## Cd1 Ge1 Rb2 (Cmcm), Sn_Ge, 1 in 8
PET-OMat-S (machine-learned potential) results
substitution energy: -0.30 eV

## AmO2 (Fm-3m), neutral Am vacancy, 24-atom cell
HSE12s results
net spin moment of the cell: 31 μB
largest spin moment on one atom: 4.625 μB

## BaSc2ZrO6 (Pmn21), Y substituting for Ba, 1 in 4
SCAN+rVV10 results
remark: doubtful: it includes the strain energy of another functional's geometry
substitution energy: 0.20 eV

## Ba1 S3 V1(110) surface (C222₁), 22.9 Å film
DFT-r2SCAN results
largest spin moment on one atom: 1.039 μB

## Pd2 Pt1 Se2 Te4 (Cm), Cl_Se (next to 3 Pd), 1 in 6
TM results
remark: doubtful: the average over energy may be far from the value at the Fermi level itself, and can even change the other way
density of states within about 0.4 eV of the Fermi level: 0.404 states/eV per atom

## Au1 Rb1 S2(100) surface (Cmcm), 11.4 Å film
DFT-r2SCAN results
ionization potential: 4.37 eV

## Al2 Rh1 Ru1 (Fm3̄m), Ir_Rh, 1 in 8
AM05 results
remark: doubtful
density of states within about 0.4 eV of the Fermi level: 0.431 states/eV per atom

## S4 Ti1 Zr1 (P2/m), two-dimensional structure, 1 layer
DFT-r2SCAN results
electron affinity: 5.70 eV

## Ni3 Pd1 Si2 Y4 (Cm)
DFT (LDA) results
remark: doubtful: it includes the strain energy of another functional's geometry
energy of formation: -0.75 eV per atom

## Cr5 Ni1 S8 (P1̄)
vdW-DF-cx results
remark: not the ground state
density of states within about 0.4 eV of the Fermi level: 0.556 states/eV per atom
spin polarisation near the Fermi level: 24.72 %
largest spin moment on one atom: 2.497 μB

## Sb2 Se2 Te1 (R3m), Ge_Sb (next to 6 Se), 1 in 14
rVV10 results
substitution energy: 0.38 eV

## Hf1 Pd2 Te6 (P3̄m1), Mo_Pd, 1 in 8
TM results
density of states within about 0.4 eV of the Fermi level: 0.464 states/eV per atom